Calculated properties

At the DFT-r2SCAN level, Ga_Pt× in PtNi2Ga (No. 119) (simulation box of 32 atoms) shows a mean radial displacement of the defect's first coordination shell (positive outward) of -0.043 angstrom and a displacement d_max of the most displaced host atom of 0.180 angstrom.
According to DFT-r2SCAN, Ge_Ga× in LaZn2GaGe (No. 129) (simulation box of 40 atoms) has a mean radial displacement of the defect's first coordination shell (positive outward) of 0.019 angstrom and a displacement d_max of the most displaced host atom of 0.038 angstrom.
At the DFT-HSE06 level, Vac_O× (site 2 of 3) in PbSnO3 (No. 15) (simulation box of 40 atoms) shows a mean radial displacement of the defect's first coordination shell (positive outward) of -0.073 angstrom and a displacement d_max of the most displaced host atom of 0.529 angstrom.
At the r2SCAN+D3(BJ) level, Vac_S× (site 6 of 8) in HfZr2TiS8 (No. 8) (simulation box of 24 atoms) shows a mean radial displacement of the defect's first coordination shell (positive outward) of 0.046 angstrom and a displacement d_max of the most displaced host atom of 0.114 angstrom.
At the DFT-r2SCAN level, a neutral Sn-on-Cu antisite (site 1 of 4) in PdAu2Cu4Sn5 (P3m1) (36-atom cell) shows a mean radial displacement of the defect's first coordination shell (positive outward) of 0.191 angstrom and a displacement d_max of the most displaced host atom of 0.233 angstrom.
At the r2SCAN+D3(BJ) level, a neutral Hf vacancy in 1T-HfTe2 (P-3m1) (27-atom cell) shows a mean radial displacement of the defect's first coordination shell (positive outward) of 0.005 angstrom and a displacement d_max of the most displaced host atom of 0.054 angstrom.
At the DFT-r2SCAN level, neutral antisite vanadium on the Ti sublattice in Ti2VAu (No. 131) (simulation box of 32 atoms) shows a mean radial displacement of the defect's first coordination shell (positive outward) of -0.021 angstrom and a displacement d_max of the most displaced host atom of 0.075 angstrom.
At the DFT-r2SCAN level, Co_Ga× in Ti2Co2Ni2GaAl (No. 115) (simulation box of 32 atoms) shows a mean radial displacement of the defect's first coordination shell (positive outward) of -0.011 angstrom and a displacement d_max of the most displaced host atom of 0.020 angstrom.
At the DFT-r2SCAN level, a neutral Sb-on-Co antisite (8-fold site) in Nb4Co5Sb5 (I-4) (28-atom cell) shows a mean radial displacement of the defect's first coordination shell (positive outward) of 0.231 angstrom and a displacement d_max of the most displaced host atom of 0.382 angstrom.
According to DFT-HSE06, Si_Ge× in HfGe2Si3N8 (No. 166) (simulation box of 28 atoms) has a mean radial displacement of the defect's first coordination shell (positive outward) of -0.079 angstrom and a displacement d_max of the most displaced host atom of 0.084 angstrom.
At the DFT-r2SCAN level, a neutral Zn vacancy (site 3 of 5) in MgCd2Zn5O8 (Pm) (32-atom cell) shows a mean radial displacement of the defect's first coordination shell (positive outward) of 0.195 angstrom and a displacement d_max of the most displaced host atom of 0.255 angstrom.
At the DFT-r2SCAN level, Vac_O× (site 2 of 2) in La4Cu3S4O4 (No. 42) (simulation box of 30 atoms) shows a mean radial displacement of the defect's first coordination shell (positive outward) of 0.208 angstrom and a displacement d_max of the most displaced host atom of 0.247 angstrom.